a-In-Ga-O (cation ratio In:Ga = 1:5), O atom (bonded to 3 Ga; to 1 In and 3 Ga without the defect; 2.81 Å from the defect) at an O vacancy (charge +2; the missing O was bonded to 3 Ga; nearest metals Ga at 2.1 Å, Ga at 2.5 Å, Ga at 2.8 Å, Ga at 3.1 Å and Ga at 3.2 Å)
functional: LAK on r2SCAN geometries
remark: such values missed their lab check; a learned potential made the glass
electric quadrupole coupling constant C_Q of the O-17 nucleus: 2.35 MHz

amorphous indium gallium zinc oxide with an atomic ratio of In:Ga:Zn = 10:1:1, O atom (bonded to 4 In; 3.07 Å from the defect) at an O vacancy holding one H (charge +1; as H on metal; the missing O was bonded to 3 In and 1 Ga; nearest metals Ga at 1.9 Å, In at 2.3 Å, In at 2.5 Å, In at 2.8 Å and In at 3.5 Å)
functional: HSE06 on r2SCAN geometries
remark: such values missed their lab check; a learned potential made the glass
electric quadrupole coupling constant C_Q of the O-17 nucleus: 1.89 MHz

amorphous indium gallium zinc oxide with an atomic ratio of In:Ga:Zn = 3:2:1, O atom (bonded to 1 In, 2 Ga and 1 Zn at 1.86 to 2.22 Å), quenched structure 4, no defects
functional: r2SCAN
remark: such values missed their lab check; a learned potential made the glass
electric quadrupole coupling constant C_Q of the O-17 nucleus: 2.53 MHz
quadrupolar asymmetry parameter η$_Q$: 0.60

amorphous indium gallium zinc oxide with an atomic ratio of In:Ga:Zn = 1:3:2, O atom (neighbours Ga at 1.78 Å (which has 4 O), Ga at 1.83 Å (4 O), Zn at 2.05 Å (4 O); 2.4 Å from the defect) at interstitial H (charge -1; as H on metal; nearest metals Zn at 1.7 Å, Zn at 1.7 Å, Ga at 2.6 Å, Ga at 3.0 Å and Zn at 3.6 Å)
functional: LAK on r2SCAN geometries
remark: such values missed their lab check; a learned potential made the glass; usually not the lowest form at this charge
electric quadrupole coupling constant C_Q of the O-17 nucleus: 4.37 MHz
quadrupolar asymmetry parameter η$_Q$: 0.86

amorphous In2O3, O atom (bonded to 4 In at 2.11 to 2.16 Å), defect-free, quenched sample 6
functional: HSE06 on r2SCAN geometries
remark: such values missed their lab check; a learned potential made the glass
electric quadrupole coupling constant C_Q of the O-17 nucleus: 3.65 MHz

a-Ga-Zn-O (cation ratio Ga:Zn = 1:5), O atom (bonded to 4 Zn; 3.26 Å from the defect) at an O vacancy holding two H (charge +2; as one H on metal and a hydroxyl; the missing O was bonded to 4 Zn; nearest metals Zn at 1.9 Å, Zn at 2.0 Å, Zn at 2.4 Å, Zn at 2.7 Å and Zn at 3.5 Å)
functional: LAK on r2SCAN geometries
remark: such values missed their lab check; a learned potential made the glass
electric quadrupole coupling constant C_Q of the O-17 nucleus: -1.95 MHz

a-In-Zn-O (cation ratio In:Zn = 1:3), O atom (bonded to 1 In and 3 Zn; 2.78 Å from the defect) at an O vacancy holding one H (charge -1; as H on metal; the missing O was bonded to 1 In and 3 Zn; nearest metals Zn at 1.5 Å, Zn at 1.9 Å, In at 2.2 Å, Zn at 2.7 Å and Zn at 2.9 Å)
functional: LAK on r2SCAN geometries
remark: such values missed their lab check; a learned potential made the glass; it may ionize in a larger cell; metals trap two of the electrons, and in HSE06 such forms are almost never as stable as charge +1
electric quadrupole coupling constant C_Q of the O-17 nucleus: -2.30 MHz

amorphous indium gallium zinc oxide with an atomic ratio of In:Ga:Zn = 1:3:6, O atom (bonded to 1 In and 3 Zn at 1.93 to 2.12 Å), quenched structure 7, no defects
functional: HSE06 on r2SCAN geometries
remark: such values missed their lab check; a learned potential made the glass
electric quadrupole coupling constant C_Q of the O-17 nucleus: 0.95 MHz

amorphous indium gallium zinc oxide with an atomic ratio of In:Ga:Zn = 3:1:2, O atom (bonded to 1 In, 1 Ga and 1 Zn; to 2 In, 1 Ga and 1 Zn without the defect; 3.42 Å from the defect) at interstitial H (charge -1; as H on metal; nearest metals Zn at 1.6 Å, Zn at 1.8 Å, Zn at 3.0 Å, Zn at 3.6 Å and Ga at 3.7 Å)
functional: r2SCAN
remark: such values missed their lab check; a learned potential made the glass; usually not the lowest form at this charge; includes a lasting rearrangement of the glass
electric quadrupole coupling constant C_Q of the O-17 nucleus: 3.32 MHz
quadrupolar asymmetry parameter η$_Q$: 0.74

a-In-Ga-O (cation ratio In:Ga = 2:1), O atom (bonded to 2 In and 1 Ga; 3.38 Å from the defect) at interstitial H (charge +1; as a hydroxyl; nearest metals Ga at 2.4 Å, In at 2.6 Å, Ga at 2.8 Å, Ga at 2.9 Å and In at 3.0 Å)
functional: HSE06 on r2SCAN geometries
remark: such values missed their lab check; a learned potential made the glass
electric quadrupole coupling constant C_Q of the O-17 nucleus: 4.66 MHz

a-In-Zn-O (cation ratio In:Zn = 1:1), O atom (bonded to 3 In; to 4 In without the defect; 3.93 Å from the defect) at interstitial H (charge -1; as H on metal; nearest metals In at 1.9 Å, In at 2.0 Å, In at 2.6 Å, In at 3.2 Å and In at 3.5 Å)
functional: LAK on r2SCAN geometries
remark: such values missed their lab check; a learned potential made the glass; usually not the lowest form at this charge
electric quadrupole coupling constant C_Q of the O-17 nucleus: 2.92 MHz

a-In-Zn-O (cation ratio In:Zn = 5:1), O atom (bonded to 3 In and 1 Zn; 3.70 Å from the defect) at interstitial H (charge +1; as a hydroxyl; nearest metals In at 2.6 Å, In at 2.6 Å, In at 2.6 Å, In at 2.8 Å and In at 3.4 Å)
functional: LAK on r2SCAN geometries
remark: such values missed their lab check; a learned potential made the glass
electric quadrupole coupling constant C_Q of the O-17 nucleus: 1.90 MHz